Task: estimate the DD-r2SCAN result for vanadium substituting for Hf in m-HfO2 (total magnetic moment 2 μB for q = -1 and 3 μB for q = -2).
Answer: mass-weighted displacement ΔQ between the charge states (-1/-2) 2.13 amu^½ Å and largest displacement of an atom between the charge states (-1/-2) 0.21 Å